## Rh5IrB4 (C2/m, monoclinic)
DFT (r2SCAN) results
E_f: -0.3 eV atom⁻¹

## Hf3TaFe4 (P4/mmm, tetragonal)
DFT (r2SCAN) results
E_f: -0.1 eV atom⁻¹